Simulation summary

RbLi2Sc3O6 [R3m] by r²SCAN+rVV10 → volume per atom 11.5 Å^3/atom
Ca(HSO4)2 [P-1, #2] by r²SCAN+rVV10 → volume per atom 12.5 Å^3/atom
Ba2La2Bi2Sb [R-3m] by r²SCAN+rVV10 → volume per atom 43.8 Å^3/atom
KBaB3O6 [P6322] by r²SCAN → volume per atom 13.6 Å^3/atom